DFT results

r²SCAN gives the Σ21 (541)[-111] symmetric tilt grain boundary in fcc Ir a shortest Ir-Ir contact of 2.39 angstrom.